First-principles data

HSE run on AlB2-type ytterbium diboride, neutral He interstitial, 54 atoms/cell finished: average DOS within approximately ±0.4 eV of the Fermi level = 0.220 states/eV per atom
LDA run on YCuSi (P63/mmc) finished: average DOS within approximately ±0.4 eV of the Fermi level = 0.485 states/eV per atom
MGGAC run on Co2IrCu2Al3 (Pmm2) finished: average DOS within approximately ±0.4 eV of the Fermi level = 0.410 states/eV per atom, spin polarization near E_F = -8.57 %, maximum atom-resolved spin moment = 1.457 μ_B
GGA-PBEsol run on φ-AgIn2 (I4/mcm), Y substituting for In, 1 in 16 finished: average DOS within approximately ±0.4 eV of the Fermi level = 0.387 states/eV per atom
r2SCAN+SOC run on Y4BSe3 (Cmmm) finished: average DOS within approximately ±0.4 eV of the Fermi level = 0.269 states/eV per atom
mTASK run on CuAlTiS4 (Imma), neutral Ti-on-Al antisite, 28 atoms/cell finished: average DOS within approximately ±0.4 eV of the Fermi level = 0.275 states/eV per atom
GGA-PBEsol run on Ca2Hf3ZrIr4 (C222) finished: average DOS within approximately ±0.4 eV of the Fermi level = 0.612 states/eV per atom, alloy formation enthalpy from the I4/mmm parent compounds CaHf2Ir2 and CaZr2Ir2 = 0.686 meV atom⁻¹
MVS run on Ca3TlN (Pm-3m), neutral Ca interstitial, 40-atom cell finished: average DOS within approximately ±0.4 eV of the Fermi level = 0.565 states/eV per atom
GGA-PBEsol run on La2Zn5Sn (P21/m), neutral interstitial La, 32 atoms/cell finished: average DOS within approximately ±0.4 eV of the Fermi level = 0.461 states/eV per atom
vdW-DF-C09 run on CsTlTaCl6 (P3m1) finished: average DOS within approximately ±0.4 eV of the Fermi level = 0.728 states/eV per atom
r²SCAN run on Ba2Au2Sn (C2/m) finished: average DOS within approximately ±0.4 eV of the Fermi level = 0.362 states/eV per atom
mBEEF run on Ca2Ni2GaC (Immm) finished: average DOS within approximately ±0.4 eV of the Fermi level = 0.409 states/eV per atom